First-principles data

compound & space group & case & functional & result \\
\hline
LaIrCoSi2 & I-4m2 & neutral Si vacancy, 25-atom cell & r²SCAN & average DOS within approximately ±0.4 eV of the Fermi level 0.522 states/eV per atom \\
Ca$_{5}$GaGe$_{2}$ & #140 & neutral V$_{Ga}$, 32-atom supercell & HSE06 & average DOS within approximately ±0.4 eV of the Fermi level 0.426 states/eV per atom \\
A15 Cr$_{3}$Ge & - & Al$_{Ge}$, substitution level 1/8 & OFR2 & average DOS within approximately ±0.4 eV of the Fermi level 0.743 states/eV per atom \\
Ag$_{3}$Au$_{2}$Ni$_{4}$ & #12 & - & PBEsol & average DOS within approximately ±0.4 eV of the Fermi level 1.373 states/eV per atom; spin polarization near E$_{F}$ -23.44 %; maximum local spin moment 0.231 Bohr magnetons \\